Simulation summary

Q: What does DFT-r2SCAN give for BaMo3Se3 (space group P63/m)?
A: The rigidity modulus is 33 GPa and the Young's modulus of elasticity is 83 GPa.

Q: What does PBEsol+U+V give for MgMnCl$_{4}$ (space group Fdd2, orthorhombic) (element: Mn)?
A: The average linear-response Hubbard U is 5.36 eV, the linear-response inter-site V averaged over the ligands is 0.14 eV and the d-orbital contribution to the valence band maximum from PBEsol+U+V is 12 %.

Q: What does DFT-r2SCAN give for CoCrTe (space group F$\bar{4}$3m, cubic)?
A: The formation energy per atom is 0.04 eV per atom.

Q: What does DFT-r2SCAN give for GdLuSeS (space group R3m, rhombohedral)?
A: The average volume per atom is 22.0 Å³ per atom.